Q: What does r²SCAN+U give for spinel ZnFe2O4 (Fd-3m)?
A: The magnetization M is 0.00 μ_B/atom.

Q: What does r2SCAN give for barium manganese selenide (BaMn$_3$Se$_4$) (P6$_5$22)?
A: The magnetization M is 0.00 μ_B/atom.

Task: estimate the r2SCAN result for VAsO$_5$ (C2).
Answer: magnetization M 0.00 μ_B/atom

Q: What does r²SCAN+U give for spinel LiCr$_2$O$_4$?
A: The magnetization M is 0.71 μ_B/atom.

Task: estimate the r2SCAN result for barium hafnium oxide (Ba$_3$Hf$_2$O$_7$) (I4/mmm).
Answer: magnetization M 0.00 μ_B/atom

Q: What does r2SCAN give for Cs$_2$NaAlBi$_2$ intermetallic (Ibam)?
A: The magnetization M is 0.00 μ_B/atom.

Task: estimate the r2SCAN result for Co3WN5 (P-1) (remark: the magnetic order is undecided).
Answer: magnetization M 0.00 μ_B/atom

Q: What does r²SCAN+U+rVV10 give for titanium tungsten oxide (TiW$_2$O$_6$) (P4$_2$/mnm)?
A: The magnetization M is 0.00 μ_B/atom.

Task: estimate the r2SCAN result for lithium gallium germanide (LiGaGe$_3$) (Pmc2$_1$).
Answer: magnetization M 0.00 μ_B/atom

Q: What does r²SCAN+rVV10 give for KGa$_2$Te$_6$Cl$_9$ (P1)?
A: The magnetization M is 0.00 μ_B/atom.

Q: What does r2SCAN give for NbIn$_5$Al intermetallic (P4/mbm)?
A: The magnetization M is 0.00 μ_B/atom.

Task: estimate the r2SCAN result for copper zirconium oxide (Cu$_2$ZrO$_5$) (C2/m).
Answer: magnetization M 0.00 μ_B/atom

Q: What does r²SCAN+rVV10 give for mercury beryllium selenide (HgBe$_4$Se$_5$) (P3)?
A: The magnetization M is 0.00 μ_B/atom.

Task: estimate the r²SCAN+rVV10 result for BaYAuTeSe$_2$ (Cmcm).
Answer: magnetization M 0.00 μ_B/atom

Task: estimate the r²SCAN+rVV10 result for SO (P3$_1$).
Answer: magnetization M 0.00 μ_B/atom

Task: estimate the r2SCAN result for lithium gadolinium hafnium oxide (LiGdHfO$_4$) (Pbcm).
Answer: magnetization M 0.00 μ_B/atom